Calculated properties

Formula  Symmetry  Method  Remark  Ratio of bulk to shear moduli (K/G)  Longitudinal sound velocity vL [km s⁻¹]  Transverse sound velocity [km s⁻¹]  Average speed of sound [km s⁻¹]  θD [K]  κL,min [W m⁻¹ K⁻¹]
Ca3Ag3SbP2  P-62m, #189  DFT-r2SCAN  -  1.64  4.77  2.77  3.07  329  0.74
C10H10N4O2  C2/c, #15  r²SCAN+rVV10  -  1.68  3.87  2.23  2.47  357  1.1
LaMgZnIn  F-43m, #216  DFT-r2SCAN  -  2.90  3.63  1.76  1.98  203  0.47
MgZn2Rh3O8  R-3m, #166  DFT-r2SCAN  metallic, and in good metals electrons carry most of the heat  2.80  6.51  3.20  3.60  484  1.5